Calculated properties

Task: estimate the rev-vdW-DF2 result for adsorbed AlH₂(N(CH₃)₃) on NiAl(110) with Al/Ni termination.
Answer: q_ads (Bader) 0.69 e, ΔΦ upon adsorption (1 adsorbate per 0.94 nm²) -1.64 eV and highest unscaled harmonic adsorbate frequency ω_max 3050 1/cm